DFT results

Crystal	Symmetry	Case	Method	Remark	Result
AlAuAg<sub>4</sub>Cu<sub>3</sub>	Cm	-	SG4	-	density of states within about 0.4 eV of the Fermi energy 0.304 states/eV per atom
Al<sub>5</sub>NiTi	P4/mmm	Pt incorporated on the Ni sublattice (Pt<sub>Ni</sub>), 1 in every 4 substituted	DFT (PBEsol)	-	density of states within about 0.4 eV of the Fermi energy 0.487 states/eV per atom
ordered PtS<sub>1.25</sub>Te<sub>0.75</sub>	Pm	-	HSE06 hybrid DFT	-	density of states within about 0.4 eV of the Fermi energy 0.124 states/eV per atom
FeRu4Co4Ni	P4/m	-	DFT (PBEsol)	-	density of states within about 0.4 eV of the Fermi energy 1.369 states/eV per atom; spin polarization P close to the Fermi level -14.32 %; largest local spin magnetic moment μ<sub>spin</sub> 2.561 Bohr magnetons
Si<sub>7</sub>C<sub>5</sub>Ge<sub>2</sub>	Imm2	-	GFN1-xTB (tight binding)	-	density of states within about 0.4 eV of the Fermi energy 0.134 states/eV per atom
Sc<sub>2</sub>YCaSe<sub>4</sub>	P2/m	Pb incorporated on the Ca sublattice (Pb<sub>Ca</sub>), 1 in every 4 substituted	r2SCAN meta-GGA	-	density of states within about 0.4 eV of the Fermi energy 0.535 states/eV per atom
Mo<sub>3</sub>Nb	Fm-3m	Mn incorporated on the Mo sublattice (Mn<sub>Mo</sub>) (next to 8 Mo), x_Mn = 16.7%	DFT (PBEsol)	doubtful: the average over energy may be far from the value at the Fermi level itself, and can even change the other way	density of states within about 0.4 eV of the Fermi energy 0.698 states/eV per atom
Ni<sub>3</sub>TiSi<sub>8</sub>	C2/m	Al incorporated on the Si sublattice (Al<sub>Si</sub>) (site 2 of 4), 1 in every 24 substituted	HSE06 hybrid DFT	-	density of states within about 0.4 eV of the Fermi energy 0.259 states/eV per atom
Sc<sub>10</sub>Sb<sub>3</sub>Te<sub>3</sub>	P-62m	Lu incorporated on the Sc sublattice (Lu<sub>Sc</sub>) (next to 3 Sb, 2 Sc and 3 Te), 1 in every 20 substituted	DFT (PBEsol)	-	density of states within about 0.4 eV of the Fermi energy 0.784 states/eV per atom
nickel monoaluminide	P3m1	Fe incorporated on the Ni sublattice (Fe<sub>Ni</sub>) (site 2 of 3), x_Fe = 16.7%	r2SCAN meta-GGA	-	density of states within about 0.4 eV of the Fermi energy 0.573 states/eV per atom; spin polarization P close to the Fermi level -19.20 %; total spin magnetic moment of the cell 3.069 Bohr magnetons; largest local spin magnetic moment μ<sub>spin</sub> 2.802 Bohr magnetons
Sn<sub>3</sub>TaS<sub>2</sub>Se<sub>6</sub>	P3m1	neutral missing Ta atom (v<sub>Ta</sub>), calculated in a cell of 48 atoms	r2SCAN+D3(BJ)	-	density of states within about 0.4 eV of the Fermi energy 0.204 states/eV per atom
CrLa<sub>3</sub>O	Pm-3m	-	r2SCAN meta-GGA	-	density of states within about 0.4 eV of the Fermi energy 0.939 states/eV per atom; spin polarization P close to the Fermi level 5.37 %; G<sub>VRH</sub> 23.16 GPa; VRH Young's modulus 61.60 GPa; elastic stiffness coefficient c<sub>11</sub> 95.23 GPa; elastic stiffness coefficient c<sub>12</sub> 42.80 GPa